Task: estimate the PBEsol result for B5PAsSb3 (R3m) ((10-10) in-plane biaxial strain of -1.5%).
Answer: mean atomic volume 15.3 Å3/atom

Task: estimate the PBEsol result for ordered Mg0.25Cd0.75Te0.5S0.5 (Fmm2) (remark: doubtful).
Answer: static ε_r 10.3

Task: estimate the r2SCAN result for Ir4Cu3 (R3).
Answer: mean atomic volume 13.2 Å3/atom

Task: estimate the HISS+SOC result for PdAu2Sn4 (R-3m).
Answer: calculated electronic band gap 0.00 eV

Task: estimate the HSE06 result for Nb2Mo (Cmcm).
Answer: mean atomic volume 16.9 Å3/atom

Q: What does LAK give for CsRbV2As4 (F-43m)?
A: The calculated electronic band gap is 0.00 eV.

Q: What does OFR2 give for cobalt monoxide (P42/mmc) (using the CrO cell parameters)?
A: The net spin moment is 0.59 μB/atom.

Task: estimate the r2SCAN result for Cs3ReO4 (I-42m) (remark: without LO-TO splitting).
Answer: ω_max(Γ) 852 cm⁻¹

Task: estimate the PBEsol+D3(BJ) result for Ga2AlN3 (I-4m2) ((110) in-plane biaxial strain of -2.25%).
Answer: mean atomic volume 10.8 Å3/atom

Task: estimate the PBEsol result for ordered Hg0.2Zn0.8Te (I-4m2).
Answer: C13 39.45 GPa, C33 67.01 GPa, C44 28.99 GPa, ν_H 0.307, polycrystalline P-wave velocity 3.508 km/s and v_t (polycrystal) 1.852 km/s

Q: What does BLYP give for ordered Zn0.5Hg0.5TiO3 (R3)?
A: The mean atomic volume is 12.1 Å3/atom.

Task: estimate the r2SCAN result for K2AuBr2Cl2 (Cmmm) ((001) in-plane biaxial strain of -1.5%) (remark: without LO-TO splitting).
Answer: ω_max(Γ) 268 cm⁻¹

Q: What does HSE06 give for antiperovskite Co3MgC (Pm-3m)?
A: The electronic density of states near the Fermi level (within about 0.2 eV) is 0.635 states/eV per atom, the near-E_F spin polarization is -80.12 % and the max. atomic spin moment m_s is 1.887 μ_B.

Task: estimate the PBEsol+D3 result for Ca3Zn3BiSb2H3 (R3).
Answer: calculated electronic band gap 0.96 eV

Q: What does PBEsol give for TaZrVN3 (P-6) (using the TaNbVN3 cell parameters)?
A: The phonon-limited in-plane resistivity ρ_ab at 300 K is 43.59 μΩ cm, the c-axis electron-phonon resistivity at 300 K is 33.13 μΩ cm, the λ is 0.428 and the electron mean free path at 300 K is 5.775 nm.

Task: estimate the SevenNet-0 (machine-learned potential) result for ScZn2BiO6 (R3) (remark: without LO-TO splitting).
Answer: ω_max(Γ) 581 cm⁻¹